Computed values

| Formula | Symmetry | Functional | Result |
|---|---|---|---|
| CePa4N5 | R-3m, no. 166 | DFT-r2SCAN | formation energy from the elements -1.78 eV/atom |
| Sc3MnNi2 | P4/mmm, no. 123 | DFT-r2SCAN | shear modulus μ 47.0 GPa; Young's modulus E 120 GPa; lateral contraction ratio ν 0.28; crystallographic density Dx 5.05 g cm⁻³; bulk modulus of elasticity 88.4 GPa; Ranganathan–Ostoja-Starzewski anisotropy index 0.15 |
| MnFeRhGe | Pmn2_1, no. 31 | DFT-r2SCAN | d ln M/d ln V 1.12; bulk modulus of elasticity 149 GPa |
| LaMnRhSi2 | I-4m2 | DFT-r2SCAN | average manganese spin moment with its induced spin polarisation included 3.5 μB |
| YbZn11 | I4_1/amd, no. 141 | DFT-r2SCAN | average partial charge on ytterbium by Bader partitioning 1.41 e; average partial charge on zinc by Bader partitioning -0.13 e |
| NaPtRhO4 | Imma | r²SCAN shifted to the HSE06 gap | long-wavelength index of refraction 2.37; optical permittivity ε_opt 5.61; n(589 nm) 2.51; birefringence Δn at long wavelengths 0.039; birefringence at 589 nm 0.041; Abbe number (νd) 11 |
| CsGaHP3O10 | Pca2_1, no. 29 | r²SCAN shifted to the HSE06 gap | lowest photon energy with direct absorption coefficient α_dir ≥ 1 μm⁻¹ 7.77 eV; calculated energy difference ΔE (absorption onset minus band gap) 0.76 eV; lowest photon energy with direct absorption coefficient α_dir ≥ 10 μm⁻¹ 8.66 eV; linear absorption coefficient (direct transitions, 589 nm) 0.00 per μm; ideal solar cell efficiency η (thickness L = 0.5 μm, direct absorption) 0.0 % |
| Zr6Sn2P | P-62m, no. 189 | DFT-r2SCAN | λ_dip (reflectance) 450 nm; reflectance at the dip minimum 42 % |
| MgAg3Al3 | R-3, no. 148 | DFT-r2SCAN | mean atomic volume 18.9 Å^3/atom |
| CsRb2GaAs2 | Ibam, no. 72 | r²SCAN+rVV10 | principal component of the electric field gradient at the arsenic site -15.8 ×10²¹ V/m²; arsenic electric field gradient (EFG) asymmetry parameter 0.42; modulus of the arsenic nuclear quadrupole coupling e²Qq/h 119 MHz; highest NQR transition frequency for As 61.1 MHz |
| SrIrPd2Ga4 | R-3m | DFT-r2SCAN | width of the hyperbolic frequency range 0.00 eV; interband ε2 averaged over 800–2500 nm 22 |
| AcSbS | P4/nmm | r²SCAN+rVV10 | ε2^inter(0.5 eV) 0.37; ε2^inter(0.75 eV) 0.85; ε2^inter(1 eV) 14; ε2^inter(1.25 eV) 8.6; ε2^inter(1.5 eV) 4.2; ε2^inter(2 eV) 2.9 |